silanol-terminated SiO2 (α-cristobalite, (101) face) with 4.9 single ≡Si–OH sites per nm², C atom (in C4H12NSi; bonded to 3 H and N; one of 2 alike) of the adsorbed product of the step O-H* + SiMe2(NMe2)2 → O-SiMe2(NMe2)* + HNMe2, coverage 0.61 per nm² | HSE06 ΔSCF on r2SCAN+rVV10 geometries (remark: not checked against measurements; the product may have lower forms) | C 1s core-level shift with respect to C bound to 3 H and N in gaseous bis(dimethylamino)dimethylsilane: 0.23 eV